Calculated properties

r2SCAN predicts that Se substituting for Sb in CuPt-ordered In2AsSb (space group R3m) (1 in 7) has a density of states within about 0.4 eV of the Fermi level of 0.141 states/eV per atom.

RPBE predicts that a substitutional phosphorus impurity at the sulfur site (P_S) (site 1 of 2) in 4H-ZnS (1 out of 16) (remark: doubtful: the moment doesn't fit the electron count, so bands are partly filled on this k-mesh) has a net spin moment of the cell of 0.555 μB and a largest spin moment on one atom of 0.232 μB.

r2SCAN+rVV10 predicts that a substitutional boron impurity at the silicon site (B_Si) (site 2 of 3) in SnSiGe2 (space group P3m1) (1 out of 9) has a theoretical gap between filled and empty levels of 0.000 eV.

AM05 gives Sc2BC2 (space group I4/mmm) a density of states within about 0.4 eV of the Fermi level of 0.367 states/eV per atom.

PBE gives barium tantalum titanium oxide (Ba3TaTi2O9) (space group P4/mmm) a lattice constant a of 4.061 Å and a lattice constant c of 12.27 Å.

PET-OMat-S (machine-learned potential) predicts that a substitutional selenium impurity at the phosphorus site (Se_P) in cubic AlP (1 out of 16) has a substitution energy of -0.04 eV.

HSEsol predicts that a (001) slab of rock-salt SrS (space group Fm-3m) (film thickness 17.7 Å) has an ionization energy of 5.23 eV.

PBEsol gives a slab cut parallel to the (001) plane of Mg-Ag compound MgAg2 (approximately 10 Å in thickness, {0001}-oriented with respect to the parent hexagonal axes) a theoretical band gap of 0.00 eV.

PBE gives the (100) surface of YNiSi3 (space group Cmmm) (3.9 Å film) a work function of 4.34 eV.

PBEsol predicts that Si3C2Ge (space group C2221) (remark: doubtful: the gap is so narrow that the bands may be inverted) has a hole mass (harmonic mean over directions) of 0.361 m_e.

MACE-MPA-0 (machine-learned potential) predicts that B3N2P (space group Cm) (remark: doubtful; without LO-TO splitting) has a highest zone-center phonon of 966 cm⁻¹.

LDA predicts that a neutral lead-site vacancy (V_Pb) in PbGeO4 (space group Pmn21) (cell size N_atoms = 24) has a net spin moment of the cell of 4.003 μB and a largest spin moment on one atom of 0.617 μB.

r2SCAN+rVV10 predicts that Cl substituting for O (site 1 of 2) in Ti3O (space group P-31c) (1 in 12) has a substitution energy of 5.34 eV.

LDA gives a neutral zinc-on-gallium antisite (Zn_Ga) in indium gallium zinc oxide (InGaZnO4) (space group R3m) (cell size N_atoms = 28) a largest spin moment on one atom of 0.200 μB.

PBE gives the (010) surface of Hf4CN3 (space group C2/m) (6.5 Å film) a density of states within about 0.2 eV of the Fermi level of 0.526 states/eV per atom.

PBE gives a (10-10) slab of tungsten vanadium nitride (WVN2) (space group P-3m1) (film thickness 4.9 Å) a mean distance to the nearest neighbour of 2.038 Å, a distance between the film's outermost nuclei of 3.707 Å and a shortest distance between two atoms of 2.014 Å.

PET-OMAD-S (machine-learned potential) gives scandium gallium nitride (Sc2GaN3) (space group P-3m1) a volume of 10.6 Å³ per atom.

rev-vdW-DF2 gives tungsten molybdenum selenide (W3MoSe8) (space group P-6m2) a theoretical widest gap near the Fermi level of 0.877 eV and a theoretical gap between filled and empty levels of 0.877 eV.

r2SCAN predicts that palladium cobalt iridium silicide (PdCoIr2Si8) (space group Cmmm) has a density of states within about 0.4 eV of the Fermi level of 0.248 states/eV per atom.

PBE predicts that a (100) slab of silver lithium sulfide (AgLiS) (space group Cmcm) (film thickness 9.0 Å) has an electron affinity of 3.44 eV.

revPBE+D3(BJ) predicts that a substitutional mercury impurity at the aluminum site (Hg_Al) in indium aluminum arsenide (In2AlAs3) (space group Cm) (1 out of 5) (remark: doubtful: it includes the strain energy of another functional's geometry) has a substitution energy of 1.71 eV.

WC predicts that a neutral lanthanum-site vacancy (V_La) in lanthanum oxide (La2O3) (space group P6/mmm) (O-rich environment, 30 atoms per supercell) (remark: doubtful: it includes the strain energy of another functional's geometry) has a formation energy of 2.52 eV.

When bulk ZrO2 (tetragonal, P42/nmc) is measured, the band gap is 5.8 eV. HSE06@PBE predicts that a (100) slab of t-ZrO2 (film thickness 5.4 Å) has a theoretical band gap of 4.50 eV.

HSE06@PBE gives the (110) surface of K2RbCl3 (space group I4/mmm) (6.3 Å film) an electron affinity of 1.04 eV.